Calculated properties

Q: What does r²SCAN give for CSiZr₃ (space group Cmcm)?
A: The bulk modulus is 156 GPa.

Task: estimate the r²SCAN+U result for Bi₁₇O₃₄W₃ (space group P1).
Answer: bulk modulus 51 GPa

Task: estimate the r²SCAN+rVV10 result for Sr3MgTa2O9 (space group P-3m1).
Answer: bulk modulus 160 GPa

Q: What does r²SCAN give for Cu₂PS₄ (space group I-42m)?
A: The bulk modulus is 49 GPa.